We ran ωB97M-V//ωB97X-D3(BJ) on the gas-phase dissociative ionization e⁻ + RhCp(PH3) → RhCp⁺ + PH3 + 2 e⁻ (remark: not checked against measurements; a ground state's spin is unsure) and found that its thermochemical threshold energy at 0 K is 7.96 eV.
We ran ωB97M-V//ωB97X-D3(BJ) on the gas-phase ion-pair formation e⁻ + Nb(OEt)2 → Nb(OEt)⁺ + OEt⁻ + e⁻ (remark: not checked against measurements) and found that its thermochemical threshold energy at 0 K is 9.52 eV.
When the gas-phase dissociative electron attachment e⁻ + ZnMe(NEtMe) → ZnMe + NEtMe⁻ is calculated with B2GP-PLYP-D3(BJ)//ωB97X-D3(BJ) (remark: not checked against measurements), the thermochemical threshold energy at 0 K is 2.45 eV.
When dissociative electron ionisation of an isolated Zr(O)H₂ molecule into Zr(O)H⁺, atomic hydrogen and 2 outgoing electrons is calculated with CCSD(T)//ωB97X-D3(BJ) (remark: not checked against measurements; some of this molecule's thresholds have a large triples correction), the thermochemical threshold energy at 0 K is 9.95 eV.
When the dipolar dissociation (DD) channel e⁻ + BiOCl → O⁻ + [BiCl]⁺ + e⁻ (gas phase) is calculated with B2GP-PLYP-D3(BJ)//ωB97X-D3(BJ) (remark: not checked against measurements), the thermochemical threshold energy at 0 K is 10.31 eV.
When the gas-phase ion-pair formation e⁻ + BMe3(NCMe) → BMe2(NCMe)⁺ + CH3⁻ + e⁻ (NCMe: acetonitrile) is calculated with B2GP-PLYP-D3(BJ)//ωB97X-D3(BJ) (remark: not checked against measurements), the thermochemical threshold energy at 0 K is 8.33 eV.
When the MoHCl + H⁺ + 2e⁻ channel in the electron ionization of gas-phase MoH₂Cl is calculated with PBE0-D3(BJ)//ωB97X-D3(BJ) (remark: not checked against measurements), the thermochemical threshold energy at 0 K is 16.00 eV.
When the Rh(CO) + Cl⁺ + 2e⁻ channel in the electron ionization of gas-phase RhCl(CO) is calculated with CCSD(T)//ωB97X-D3(BJ) (remark: not checked against measurements; a ground state's spin is unsure), the thermochemical threshold energy at 0 K is 16.18 eV.
We ran B2GP-PLYP-D3(BJ)//ωB97X-D3(BJ) on the gas-phase dissociative electron attachment e⁻ + SiEt2Cl2 → SiEt2Cl + Cl⁻ (remark: not checked against measurements) and found that its thermochemical threshold energy at 0 K is 1.39 eV.
We ran ωB97M-V//ωB97X-D3(BJ) on the gas-phase dissociative ionization e⁻ + CH2=CHCN → C2H3⁺ + CN + 2 e⁻ (parent molecule: acrylonitrile) and found that its thermochemical threshold energy at 0 K is 14.36 eV.
When the SiClBr + H⁻ channel of DEA to gaseous SiHClBr is calculated with r2SCAN-D4//ωB97X-D3(BJ) (remark: not checked against measurements), the thermochemical threshold energy at 0 K is 1.53 eV.
When the gas-phase dissociative ionization e⁻ + LuS → Lu⁺ + S + 2 e⁻ is calculated with B2GP-PLYP-D3(BJ)//ωB97X-D3(BJ) (remark: not checked against measurements), the thermochemical threshold energy at 0 K is 10.40 eV.
When the gas-phase dissociative electron attachment e⁻ + GeMe(OH)2 → Ge(OH)2 + CH3⁻ is calculated with ωB97M-V//ωB97X-D3(BJ) (remark: not checked against measurements), the thermochemical threshold energy at 0 K is 0.88 eV.
When the gas-phase ion-pair formation e⁻ + ReO3 → ReO2⁺ + O⁻ + e⁻ is calculated with r2SCAN-D4//ωB97X-D3(BJ) (remark: not checked against measurements; a ground state's spin is unsure), the thermochemical threshold energy at 0 K is 14.50 eV.
When electron attachment to an isolated Si(CF₃)Cl molecule with dissociation into neutral SiCl and the CF₃⁻ anion is calculated with CCSD(T)//ωB97X-D3(BJ) (remark: not checked against measurements), the thermochemical threshold energy at 0 K is 1.18 eV.
When the gas-phase dissociative ionization e⁻ + Si(OMe)3(OiPr) → Si(OMe)3 + OiPr⁺ (rearranged) + 2 e⁻ is calculated with r2SCAN-D4//ωB97X-D3(BJ) (remark: not checked against measurements), the thermochemical threshold energy at 0 K is 10.74 eV.
We ran PBE0-D3(BJ)//ωB97X-D3(BJ) on the gas-phase ion-pair formation e⁻ + SiCl2(SMe) → SiCl2⁺ + SMe⁻ + e⁻ (remark: not checked against measurements) and found that its thermochemical threshold energy at 0 K is 9.84 eV.
When the electron-attachment-induced fragmentation of vapor-phase BClI₂ into BI₂⁻ and neutral Cl is calculated with CCSD(T)//ωB97X-D3(BJ) (remark: not checked against measurements), the thermochemical threshold energy at 0 K is 2.91 eV.
We ran B2GP-PLYP-D3(BJ)//ωB97X-D3(BJ) on the gas-phase dissociative ionization e⁻ + Y(EtCp)3 → Y(EtCp)2 + EtCp⁺ + 2 e⁻ (remark: not checked against measurements; a ground state's spin is unsure) and found that its thermochemical threshold energy at 0 K is 12.06 eV.
We ran B2GP-PLYP-D3(BJ)//ωB97X-D3(BJ) on the dissociative (e,2e) ionization of gas-phase ZrF₂(OH)₂ to OH⁺ and neutral ZrF₂(OH) (remark: not checked against measurements) and found that its thermochemical threshold energy at 0 K is 18.44 eV.
When the gas-phase dissociative electron attachment e⁻ + CuCl(NMe3) → Cu(NMe3) + Cl⁻ is calculated with PBE0-D3(BJ)//ωB97X-D3(BJ) (remark: not checked against measurements), the thermochemical threshold energy at 0 K is 1.40 eV.
When the gas-phase dissociative ionization e⁻ + MgEtCl → MgCl⁺ + C2H5 + 2 e⁻ is calculated with CCSD(T)//ωB97X-D3(BJ) (remark: not checked against measurements), the thermochemical threshold energy at 0 K is 10.15 eV.
When the dipolar dissociation (DD) channel e⁻ + GeBrI₃ → Br⁻ + [GeI₃]⁺ + e⁻ (gas phase) is calculated with r2SCAN-D4//ωB97X-D3(BJ) (remark: not checked against measurements), the thermochemical threshold energy at 0 K is 7.18 eV.
When the gas-phase dissociative ionization e⁻ + YH → Y⁺ + H + 2 e⁻ is calculated with r2SCAN-D4//ωB97X-D3(BJ) (remark: not checked against measurements; a ground state's spin is unsure), the thermochemical threshold energy at 0 K is 8.66 eV.
We ran CCSD(T)//ωB97X-D3(BJ) on the SiFClBr + H⁺ + 2e⁻ channel in the electron ionization of gas-phase SiHFClBr (remark: not checked against measurements) and found that its thermochemical threshold energy at 0 K is 17.59 eV.
When the gas-phase electron-impact dissociative ionization RhH + e⁻ → Rh⁺ + H + 2e⁻ is calculated with r2SCAN-D4//ωB97X-D3(BJ) (remark: not checked against measurements; an atom's spin-orbit lowering may be too small), the thermochemical threshold energy at 0 K is 10.65 eV.
We ran PBE0-D3(BJ)//ωB97X-D3(BJ) on the gas-phase dissociative electron attachment e⁻ + GeHMe2 → GeMe2 + H⁻ (remark: not checked against measurements; a structure keeps a stray imaginary mode) and found that its thermochemical threshold energy at 0 K is 1.72 eV.
When the gas-phase dissociative ionization e⁻ + BMe3(NCMe) → BMe3⁺ + MeCN + 2 e⁻ (NCMe: acetonitrile) is calculated with r2SCAN-D4//ωB97X-D3(BJ) (remark: not checked against measurements), the thermochemical threshold energy at 0 K is 9.65 eV.
When the gas-phase dissociative electron attachment e⁻ + TiF2Cl → TiFCl⁻ + F is calculated with CCSD(T)//ωB97X-D3(BJ) (remark: not checked against measurements; a ground state's spin is unsure), the thermochemical threshold energy at 0 K is 5.15 eV.
We ran B2GP-PLYP-D3(BJ)//ωB97X-D3(BJ) on the gas-phase dissociative ionization e⁻ + ScCl3(OMe2) → ScCl3 + Me2O⁺ + 2 e⁻ (remark: not checked against measurements) and found that its thermochemical threshold energy at 0 K is 11.42 eV.
We ran B2GP-PLYP-D3(BJ)//ωB97X-D3(BJ) on the gas-phase dissociative electron attachment e⁻ + SiH(NsBu2) → Si(NsBu2) + H⁻ (remark: not checked against measurements) and found that its thermochemical threshold energy at 0 K is 2.66 eV.
We ran r2SCAN-D4//ωB97X-D3(BJ) on the gas-phase dissociative ionization e⁻ + SiMe3(NCO) → SiMe3⁺ + NCO + 2 e⁻ (remark: not checked against measurements) and found that its thermochemical threshold energy at 0 K is 11.44 eV.